Calculated properties

Within GGA-PBE, Si4Ge3Sn (Pm) (-0.75% biaxial strain parallel to (100)) is found to have a maximum first-shell bond length around tin of 2.641 Å and a perpendicular strain ε⊥ along the (100) normal of 0.268 %.

Within GGA-PBE, SnGe (Fmmm) (+4.5% biaxial strain parallel to (001)) is found to have a maximum first-shell bond length around tin of 3.317 Å and a perpendicular strain ε⊥ along the (001) normal of -6.361 %.

Within LDA, Sn2GeSi (Pmm2) (+1% biaxial strain in the (001) plane) is found to have a maximum first-shell bond length around tin of 2.743 Å and a perpendicular strain ε⊥ along the (001) normal of -0.933 %.

Within GGA-PBE, Sn4SSeTe2 (P2/m) (+3% biaxial strain parallel to (001)) is found to have a maximum first-shell bond length around tin of 3.238 Å and a perpendicular strain ε⊥ along the (001) normal of -3.018 %.

Within GGA-PBE, Zn2HfSnN4 (Pc) (under 8 GPa pressure) is found to have a maximum first-shell bond length around tin of 2.064 Å and a ΔV/V of -5.096 %.

Within PBE+D3(BJ), Sn5O6 (P21/c) (uniaxially strained by +1% along [001]) is found to have a maximum first-shell bond length around tin of 2.156 Å and an avg. transverse strain εT of -0.364 %.

InGaSnO5 (P2/m) (-4.5% biaxial strain in the (001) plane) was studied in GGA-PBE, where its maximum first-shell bond length around tin equals 2.178 Å and its perpendicular strain ε⊥ along the (001) normal equals 4.551 %.

SnZrGe2Si2N8 (Pm) (-1.5% biaxial strain parallel to (010)) was studied in GGA-PBE, where its maximum first-shell bond length around tin equals 2.045 Å and its perpendicular strain ε⊥ along the (010) normal equals 0.630 %.

Within r²SCAN, SnSi7 (Amm2) (-2% biaxial strain in the (001) plane) is found to have a maximum first-shell bond length around tin of 2.515 Å and a perpendicular strain ε⊥ along the (001) normal of 1.495 %.

Within GGA-PBEsol, Pt3Cd3Sn2 (Pm) (+2% uniaxial strain along [001]) is found to have a maximum first-shell bond length around tin of 2.952 Å and an avg. transverse strain εT of -0.632 %.

Within GGA-PBEsol, Cu2NiSn (Amm2) (-2% biaxial strain parallel to (001)) is found to have a maximum first-shell bond length around tin of 2.733 Å and a perpendicular strain ε⊥ along the (001) normal of 2.424 %.

Pd2SnGe (Pmn21) was studied in r²SCAN, where its maximum first-shell bond length around tin equals 3.136 Å.

AuCu3Sn4 (C2/m) (-1.5% biaxial strain parallel to (001)) was studied in GGA-PBEsol, where its maximum first-shell bond length around tin equals 2.806 Å.

K4SnO4 (P-1) (-0.5% biaxial strain parallel to (001)) was studied in GGA-PBEsol, where its maximum first-shell bond length around tin equals 1.991 Å and its perpendicular strain ε⊥ along the (001) normal equals 0.535 %.

Within GGA-PBEsol, Ag4PdNiSn2 (Pm) (+1% biaxial strain in the (001) plane) is found to have a maximum first-shell bond length around tin of 3.103 Å and a perpendicular strain ε⊥ along the (001) normal of -1.269 %.

Within rev-vdW-DF2, alpha-SnS (Pnma) (+1.5% biaxial strain parallel to (100)) is found to have a maximum first-shell bond length around tin of 2.702 Å and a perpendicular strain ε⊥ along the (100) normal of -0.831 %.

Ag5NiSn2 (Pmm2) (under 12 GPa pressure) was studied in LDA, where its maximum first-shell bond length around tin equals 2.909 Å and its ΔV/V equals -7.480 %.

Within r²SCAN, MgSn2CdS4 (Cmmm) (under 4 GPa pressure) is found to have a maximum first-shell bond length around tin of 2.745 Å and a ΔV/V of -5.301 %.

Within r2SCAN+rVV10, SnReSe2Te2 (Pm) (at 4.5 GPa) is found to have a maximum first-shell bond length around tin of 3.018 Å and a ΔV/V of -8.921 %.

Within GGA-PBEsol, Si2CSn (Pmm2) (under 2.5 GPa pressure) is found to have a maximum first-shell bond length around tin of 2.218 Å and a ΔV/V of -2.264 %.

Within r²SCAN, Rh2Sn (Pnma) is found to have a maximum first-shell bond length around tin of 2.925 Å.

AuCuSn8 (C222) (+0.8% uniaxial strain along [010]) was studied in GGA-PBE, where its maximum first-shell bond length around tin equals 3.142 Å and its avg. transverse strain εT equals -0.307 %.

Within GGA-PBEsol, Ca2AgSn (Amm2) is found to have a maximum first-shell bond length around tin of 3.248 Å.

Within PBE+D3(BJ), SnPtS4 (P2/m) (-2.25% biaxial strain parallel to (001)) is found to have a maximum first-shell bond length around tin of 2.565 Å and a perpendicular strain ε⊥ along the (001) normal of 1.027 %.